CCSD(T)//PBE0-D3(BJ) run on gas-phase reaction SnCl2(NH2)2 → SnCl2(NH2) + NH2 (remark: not checked against measurements) finished: bond dissociation enthalpy at 298 K = 303.7 kJ/mol
HSE06-D3(BJ)//r²SCAN+rVV10 run on a-Al₂O₃ (7.2 OH/nm²), reaction O-H* + WF6 → O-WF5* + HF, 1.11 nm² cell (remark: r2SCAN+rVV10 missed its lab check on barriers; a higher saddle may lie on the way; includes a surface proton's move; one patch of a glass that a learned potential made; other bonds change too; the slab has a lower form) finished: activation barrier (from the adsorbed state) = 1.16 eV
PBEsol on HSE06 geometries run on Si₃N₄ with an overlayer of SiO₂, N vacancy (charge 0; spin moment 1 μB; 5.8 Å into the amorphous Si3N4 from the interface; nearest its centre are Si at 1.7 Å, Si at 1.8 Å and N at 2.5 Å) in a stack (remark: atoms' shifts narrowly missed their lab check; one small model of the interface; atoms move off their sites) finished: initial-state Si 2p binding-energy shift caused by the defect (one atom 1.7 Å from the defect's centre) = 0.03 eV, initial-state Si 2p binding-energy shift caused by the defect (one atom 1.8 Å from the defect's centre) = -0.03 eV, initial-state N 1s binding-energy shift caused by the defect (one atom 2.5 Å from the defect's centre) = 0.21 eV, initial-state N 1s binding-energy shift caused by the defect (one atom 2.6 Å from the defect's centre) = 0.17 eV, initial-state N 1s binding-energy shift caused by the defect (one atom 2.7 Å from the defect's centre, the lower in value of 2 sorts there) = 0.32 eV, initial-state N 1s binding-energy shift caused by the defect (one atom 2.7 Å from the defect's centre, the higher in value of 2 sorts there) = 0.44 eV
HSE06 hybrid DFT run on O vacancy with 2 N in place of 2 O beside it near the interface of amorphous HfO₂ on amorphous InGa₃Zn₂O₈, 0.2 Å into the amorphous HfO2 from interface 1 (remark: one site in one model; this method missed its lab check) finished: isotropic N-14 hyperfine coupling of the atom with the most spin (charge state +1) = 17.4 MHz
r²SCAN+rVV10 run on H-passivated Ge(001) (2×1) in which the first atom's dimer partner is one Sn atom, reaction H* + H* → H2(g) (recombinative desorption) at neighbouring atoms of two dimers in one row (Ge-H and Ge-H), 2.56 nm² cell finished: zero-point correction to the activation barrier = -0.09 eV, zero-point correction to the reaction energy (to the separated products) = -0.14 eV
ωB97M-V//ωB97X-D3(BJ) run on gaseous ZrCl4(SMe2), name: tetrachloro(dimethyl sulfide)zirconium finished: S 3p share of the orbital emptied by vertical ionization = 69 %, Cl 3p share of the orbital emptied by vertical ionization = 16 %, H 1s share of the orbital emptied by vertical ionization = 9 %, root-mean-square radius of the orbital emptied by vertical ionization = 2.1 Å
r²SCAN+rVV10 run on bare (0001) face of ruthenium, reaction Ru(PhEt)(Et-chd) → Ru(PhEt)* + Et-chd* (Ru(PhEt)(Et-chd) = (1-ethyl-1,4-cyclohexadiene)(ethylbenzene)ruthenium) at a full inhibitor layer of acetylacetone (enol) (bound by Hacac → C5H7O2* + ½ H2; 2.5 per nm²), less one molecule per cell,, 1.57 nm² cell (remark: not checked against measurements; a spectator ligand has slipped on or left its metal; the inhibitors move aside, over an unknown barrier) finished: reaction energy (from the separated reactants to the adsorbed products) = -1.03 eV
r²SCAN+rVV10 run on a free-standing (101) film of 6 cation layers cut from polar orthorhombic (Pca21) ZrO2, polar axis c, with 1 × (OH⁻ added on the positive face and H⁺ added on the negative face) per 37 Å² cell (remark: not checked against measurements) finished: mean bond length of O bound to 2 cations (at the polarization's negative face) = 1.98 Å, mean Bader charge of O bound to 2 cations (at the polarization's negative face) = -1.25 e, mean bond length of O bound to 3 cations (at the polarization's negative face) = 2.16 Å, mean Bader charge of O bound to 3 cations (at the polarization's negative face) = -1.32 e, mean bond length of OH bound to 2 cations (at the polarization's negative face) = 2.24 Å, mean Bader charge of OH bound to 2 cations (at the polarization's negative face) = -0.72 e
ωB97X-D3(BJ) run on gaseous SO2Cl⁺, singlet, cation of: chlorodioxosulfur finished: harmonic wavenumber (mode 1 of 6 in ascending order) = 338 cm-1, harmonic wavenumber (mode 2 of 6 in ascending order) = 413 cm-1, harmonic wavenumber (mode 3 of 6 in ascending order) = 444 cm-1, harmonic wavenumber (mode 4 of 6 in ascending order) = 652 cm-1, harmonic wavenumber (mode 5 of 6 in ascending order) = 1276 cm-1, harmonic wavenumber (mode 6 of 6 in ascending order) = 1592 cm-1
r²SCAN+rVV10 run on Si₀.₅Ge₀.₅(100)-(2×1) with the single dangling bond of every dimer atom passivated by H, band of the antisymmetric N-C stretch of CH3 bonded to N (mixed with the skeletal bend at Hf bonded to three N and Si; rock of CH3 bonded to N; 3 modes per cell) at the reacting site after the step Si-H* + Hf(NMe2)4 → Si-Hf(NMe2)3* + HNMe2, 1.2 nm² cell (remark: one random arrangement of the alloy; the product may have lower forms) finished: mean length of the stretching bonds = 1.447 Å, Cartesian force constant between the bond's two atoms (along the bond) = 20.6 eV/Å², share of the named motion in the band = 56 %
r2SCAN meta-GGA run on amorphous In-Ga-Zn oxide (In:Ga:Zn = 3:2:1), Zn atom (bonded to 5 O; 4.00 Å from the defect) at an O vacancy (charge 0; the missing O was bonded to 3 In and 1 Ga; nearest metals Ga at 1.4 Å, In at 1.8 Å, In at 2.3 Å, In at 2.9 Å and Ga at 3.7 Å) (remark: not checked against measurements; a learned potential made the glass; the structure isn't a minimum in HSE06; with the core hole its sign may differ) finished: initial-state Zn 1s binding-energy shift (relative to its element's mean in the defect-free film) = -0.05 eV, initial-state Zn 1s binding-energy shift (relative to the same atom without the defect) = 0.02 eV
RPBE on rescaled r²SCAN geometries run on TaN in P6̄m2, freestanding 1.17-nm-thick (112̄0)-oriented thin film, 8 atomic layers (remark: functionals differ widely on its moments) finished: density of states at the Fermi level = 0.296 states/(eV atom)
r2SCAN meta-GGA run on interstitial oxygen in low-density amorphous InGaZnO₄ (4.75 g/cm³), at a site where it rests at charge 0 as a peroxide ion, with O bonded to Zn at 1.96 Å, Ga at 2.13 Å, and O bonded to Zn at 2.02 Å, In at 2.16 Å (remark: a learned potential made the glass; not checked against measurements, and a related check on crystals missed; a single hole may be bound too weakly; one site in one model) finished: effective correlation energy U = 0.61 eV
DFT (PBEsol) run on bare β-Si3N4(0001), band of the umbrella of CH3 bonded to C (mixed with the wag of CH2 bonded to C and N; 6 modes per cell) at the reacting site after the step Hf(NEtMe)4 → Hf(NEtMe)3* + NEtMe*, 1.5 nm² cell (remark: such values missed their lab check in r2SCAN+rVV10; the product may have lower forms) finished: harmonic wavenumber (intensity-weighted mean) = 1315 cm-1
scalar-relativistic r²SCAN run on pair of neutral Nb and Mo atoms in vacuum, lowest electronic state found, relative to the separate atoms (remark: not checked against measurements) finished: interaction energy (1.3 Å apart) = 34.64 eV, interaction energy (1.4 Å apart) = 18.03 eV, interaction energy (1.5 Å apart) = 8.025 eV, interaction energy (1.6 Å apart) = 2.257 eV, interaction energy (1.8 Å apart) = -2.136 eV, interaction energy (2 Å apart) = -2.998 eV
transition-state theory on optB88-vdW//r²SCAN+rVV10 run on bare (110) face of tungsten, tetrakis(ethylmethylamido)hafnium adsorbed on a full inhibitor layer of acetic acid (bound by AcOH → C2H3O2* + ½ H2; 7.4 per nm²), 1.48 nm² cell, gas at 10 Pa (remark: not checked against measurements; with estimated vibrations) finished: log10 of the equilibrium fractional coverage by the intact molecule, ignoring reactions (250 °C) = -8.9
ωB97M-V//ωB97X-D3(BJ) run on gas-phase electron-impact dissociative ionization e + SF₃ → SF₂⁺ + F + 2e (remark: not checked against measurements) finished: thermochemical threshold energy at 0 K = 12.44 eV
rev-vdW-DF2 run on bare Cu(100), ordered monolayer of the carboxylic acid C12H24O2 (R-COOH → RCOO* + ½ H2, R = undecyl), 5.26 molecules per nm², 2 per cell (remark: not checked against measurements) finished: reaction energy per molecule (from the uncoated surface and the gas, negative if favourable) = -1.78 eV, reaction energy per area (from the uncoated surface and the gas, negative if favourable) = -9.4 eV/nm², work function of the uncoated surface = 4.82 eV
transition-state theory on HSE06-D3(BJ)//r²SCAN+rVV10 run on hydroxylated monoclinic HfO2(-111), with 2.3 terminal OH and 2.3 bridging OH per nm², reaction O-SiMe2(NMe2)* + H2O → O-SiMe2(OH)* + HNMe2 (co-reactant's ligand exchange; following O-H* + SiMe2(NMe2)2 → O-SiMe2(NMe2)* + HNMe2; the grafted Si is bonded to one O of the surface), 1.31 nm² cell (remark: r2SCAN+rVV10 missed its lab check on barriers; a higher saddle may lie on the way; the barrier may be largely the molecule's release from another site) finished: log10 of the rate of crossing the barrier in s⁻¹ (from the gas at 1 Torr, per free site, 300 °C) = -9.8, log10 of the rate of crossing the barrier in s⁻¹ (from the gas at 1 Torr, per free site, 400 °C) = -8.2, log10 of the rate constant of crossing the barrier in s⁻¹ (from the adsorbed state, 100 °C) = -19.8, log10 of the rate constant of crossing the barrier in s⁻¹ (from the adsorbed state, 200 °C) = -13.0, log10 of the rate constant of crossing the barrier in s⁻¹ (from the adsorbed state, 300 °C) = -8.6, log10 of the rate constant of crossing the barrier in s⁻¹ (from the adsorbed state, 400 °C) = -5.5
transition-state theory on ωB97M-V//r²SCAN+rVV10 run on H-terminated Si(100)-(2×1), one H per dimer atom, etch step (*Si)2(*SiH)SiF + HF(g) + H2O(g) → (*Si)2SiF2 + *SiH2 + H2O(g) (HF breaking the Si-Si dimer bond, with H2O as the proton's relay), 1.18 nm² cell (remark: r2SCAN+rVV10 missed its lab check on barriers) finished: log10 of the rate constant of crossing the barrier in s⁻¹ (from the adsorbed state, 25 °C) = -6.6, log10 of the rate constant of crossing the barrier in s⁻¹ (from the adsorbed state, 250 °C) = 1.0, log10 of the rate constant of crossing the barrier in s⁻¹ (from the adsorbed state, 600 °C) = 4.9
ωB97M(2) with measured sublimation enthalpies run on the reaction RhCl(PF3)2(g) + 2 O3(g) → Rh(s) + 2 POF3(g) + 1/2 Cl2(g) + 2 O2(g) (remark: the same calculation in ωB97M-V missed its lab check) finished: reaction enthalpy at 298 K = -8.84 eV
r²SCAN+rVV10 run on ZrO₂, orthorhombic Pbca, antipolar, V_O site fraction 6.25%, uncompensated, stress-free, Zr32O60 cell (remark: not checked against measurements) finished: shortest edge of the pseudocubic cell = 5.037 Å, middle edge of the pseudocubic cell = 5.040 Å, longest edge of the pseudocubic cell = 5.261 Å
RPBE//rev-vdW-DF2 run on elementary step BH₂Cl* + * → BH₂* + Cl* on Ir(111) (remark: not checked against measurements) finished: reaction energy (each species adsorbed separately) = 0.00 eV
r2SCAN meta-GGA run on Mo in Im3̄m, freestanding 0.73-nm-thick (111)-oriented thin film, 8 atomic layers, 300 K, current along [10-1] (remark: not checked against measurements) finished: ballistic conductance per width (Fermi level shifted by -0.2 eV) = 7.12 G₀/nm, ballistic conductance per width (Fermi level shifted by -0.1 eV) = 6.88 G₀/nm, ballistic conductance per width (Fermi level shifted by +0.1 eV) = 4.96 G₀/nm, ballistic conductance per width (Fermi level shifted by +0.2 eV) = 4.61 G₀/nm